Calculated properties

* Ba2Rh4InSn3 in P-4m2, no. 115: r²SCAN unscreened plasma energy of free electrons 3.52 eV, least unscreened plasma energy over polarisations 2.72 eV, lowest plasmon 11.46 eV, plasmonic quality −ε1/ε2 at 633 nm 0.12, sunlight absorbed by an opaque piece 40 %, daylight through a 10 nm film 29 %